Simulation summary

[PET-MAD-S 1.6 (machine-learned potential)] InBSb2 in #156: K0 = 54 GPa